* Al(CH₃)₂ClF* → Al(CH₃)ClF* + CH₃* on Al-terminated RuAl(100): rev-vdW-DF2 stretched Al-C bond length in the TS geometry (bond breaking) 3.59 Å, TS imaginary mode frequency with a frozen slab (absolute value) 197 cm-1, transition-state net Bader charge of the adsorbate -1.22 e, ZPE correction to the forward barrier -0.03 eV
* dissociation step *Al(CH₃)₃I → *Al(CH₃)₂I + *CH₃ on the (110) facet of Mo: rev-vdW-DF2 (remark: a reactant or product has no intact minimum; further bonds break past the saddle) stretched Al-C bond length in the TS geometry (bond breaking) 2.68 Å, TS imaginary mode frequency with a frozen slab (absolute value) 63 cm-1, transition-state net Bader charge of the adsorbate -0.55 e, ZPE correction to the forward barrier 0.00 eV